Formula; Space group; Case; Functional; Remark; Specific surface energy [J/m2]; expt.
FeB-type titanium monosilicide (001) surface; -; d_slab = 7.5 Å; LDA; -; 2.9; -
CdZnO2; Cm; (010) surface, 5.1 Å film; PBEsol; -; 0.9; -
ferroelectric LiTaO3; R3c; (11-20) surface, 5.2 Å film; SevenNet-l3i5 (machine-learned potential); -; 0.9; -
hexagonal close-packed zirconium (0001) surface; -; d_slab = 12.8 Å; EAM (force field); -; 1.5; Zr (α (hcp), P63/mmc): mean surface energy = 1.9 J/m²
monoclinic SnGe4Se2Te3 (010) surface; Cm; d_slab = 6.2 Å; LDA; doubtful: it includes the strain energy of another functional's geometry; 0.5; -
orthorhombic zirconium diarsenide (ZrAs2); Pnma; (010) facet, d_slab = 5.5 Å; LDA; -; 1.6; -
orthorhombic SiWO4 (100) surface; Cmmm; d_slab = 12.7 Å; PBEsol; -; 1.4; -
monoclinic AlB2N3 (010) surface; Cm; d_slab = 5.3 Å; LDA; -; 1.7; -